Simulation summary

PBEsol interface line-up with HSE06 oxide band edges predicts that TiN-gated HfO2/SiO2 (t_HfO2 = 2.1 nm, t_SiO2 = 0.5 nm, Al ×1 and Zr ×2 in cap plane, VO ×3 in O plane, vacancy ×4 in contact plane, C ×1 in 2nd plane) has an effective work function of 4.81 eV.

HSE06+D3 predicts that rhombohedral Be2MgN2 (space group R-3m, #166) has a calculated least direct gap of 3.47 eV and a density of 2.65 g/cm³.